First-principles data

amorphous Al₂O₃ film on amorphous InGaZn₄O₇, C on O's site with added H (charge +4; spin moment 1 μB; 1.6 Å into the amorphous InGaZn4O7 from the interface; nearest its centre are C at 1.5 Å, H at 1.5 Å and Zn at 1.7 Å) in a stack by PBEsol on HSE06 geometries (remark: atoms' shifts narrowly missed their lab check; one small model of the interface; includes a wider rearrangement of the stack; a lower structure may be missing) => defect-induced initial-state Zn 2p CLS of a single atom at 1.7 Å from the centre of the defect 1.27 eV, defect-induced initial-state O 1s CLS of a single atom at 1.9 Å from the centre of the defect 1.72 eV, defect-induced initial-state O 1s CLS of a single atom at 2.3 Å from the centre of the defect 0.85 eV, defect-induced initial-state O 1s CLS of a single atom at 2.5 Å from the centre of the defect 0.55 eV, defect-induced initial-state Zn 2p CLS of a single atom at 2.6 Å from the centre of the defect 1.27 eV, defect-induced initial-state O 1s CLS of a single atom at 2.6 Å from the centre of the defect 3.63 eV